Computed values

interstitial-type O defect near the boundary of non-crystalline HfO2 on non-crystalline In3GaZn2O8, 5.1 Å into the amorphous HfO2 from interface 1, bonded to 2 Hf + 1 O at charge 0, bonded to 3 Hf at charge -2 by HSE06 (remark: one site in one model; this method missed its lab check; includes rebonding) -> total mass-weighted displacement, 0/-2 12.3 amu^½ Å
freestanding HfO2 membrane with (111) faces and 3 cation layers, derived from the monoclinic P21/c polymorph, with 4 × (O replaced by 2 F) on each face per 49 Å² cell by r²SCAN+rVV10 (remark: not checked against measurements) -> surface energy (mean of both faces, relative to the crystal and free HF and H2O at 0 K) -0.75 J m⁻², formation energy relative to bulk monoclinic P21/c and gas-phase HF and H2O at 0 K -380.7 meV per cation, reaction energy relative to the bare film per O replaced by 2 F, consuming HF and releasing H2O (negative if favorable) -1.864 eV, ionisation energy minus that of the adsorbate-free film (taken from the bulk valence band edge, mean of both sides) 2.66 eV
h-BN monolayer (free-standing) with a four-atom hole from one N and its three neighbours, 6 rim atoms swapped for O, plus one S atom by r²SCAN+rVV10 (remark: r2SCAN+rVV10 missed the one such barrier measured; a lower path may be missing; the atom probably desorbs more easily than it passes) -> activation energy for crossing the sheet from the site where it lands 0.89 eV
hydrogenated amorphous silicon (a-Si:H) containing 10% hydrogen (H12Si108 supercell), reaction Si-Si + HCl → Si-Cl + H-Si of one molecule with one Si-Si bond, at one 2.41 Å bond picked as typical, with the attacked Si bonded to 4 Si, and the leaving Si to 4 Si at angles of 90°, 107° and 118° to the bond by r²SCAN+rVV10 (remark: a learned potential made the glass) -> computed Γ-point band gap of the cell before the molecule is introduced 1.36 eV, computed supercell band gap at Γ with the unreacted molecule nearby 1.38 eV, computed Γ-point band gap of the product supercell 1.37 eV
reaction Ni(tmeda)Cl* → Ni(tmeda)* + Cl* on Al-terminated NiAl(100), tmeda: tetramethylethylenediamine by r²SCAN+rVV10//rev-vdW-DF2 (remark: the same calculation in rev-vdW-DF2 missed its lab check) -> barrier height from the adsorbed reactant to the transition state 0.23 eV
InP(110) + 2.7 Br/nm² (adsorbed on the bare surface), 1.47 nm² cell by r²SCAN+rVV10 (remark: a rebuilt layer, which a real surface needn't reach) -> q_Br from Bader charge analysis, averaged over added Br with 2 In in the first coordination shell -0.55 e, d(Br-In), mean for added Br bonded to 2 In 2.696 Å
Al6Re in Cmcm, orthorhombic, 0.2 at.% excess Re by r²SCAN + dilute-defect thermodynamics (remark: this method missed its lab check on diffusion in compounds; a lower path may exist; may depend on the cell's size) -> Q_eff for b-axis diffusion via divacancies at 300 °C, E_f + Em 6.95 eV
WC in P-6m2, hexagonal, vacancy-mediated migration of Bi, on C's site, paired with a vacancy of C by RPBE on r²SCAN geometries (remark: the same calculation in r2SCAN missed its lab check) -> Ea for diffusion at constant cv 3.67 eV